At the hybrid DFT (HSE06) level, BaIrGa2 (space group R-3m, rhombohedral) (remark: doubtful: it includes the strain energy of another functional's geometry) shows a formation energy of -0.57 eV/atom.
According to DFT (r2SCAN), KCaAs(100) (space group P4/nmm, tetragonal) (5.1-Å-thick slab) has an electron affinity of 1.57 eV.